fergusonite yttrium orthoniobate (C2/c) was studied in DFT (PBEsol), where its average bond length from Y to its 8 closest atoms equals 2.342 Å.